DFT results

Compound  Symmetry  Case  Method  Remark  Result
monoclinic Ir3Se2Te4  C2/m  -  LAK  -  density of states within about 0.4 eV of the Fermi level 0.178 states/eV per atom
orthorhombic TiTa6W5  Immm  -  PET-OMat-S (machine-learned potential)  -  volume 17.2 Å³/atom
tetragonal Tl2MnSnTe4  I-42m  neutral Sn-site vacancy (V_Sn), 32-atom supercell, elemental reference states  PBEsol  not the ground state  defect formation energy 2.00 eV
BaPt2AsSb  P21/m  -  MACE-MPA-0 (machine-learned potential)  -  volume 23.4 Å³/atom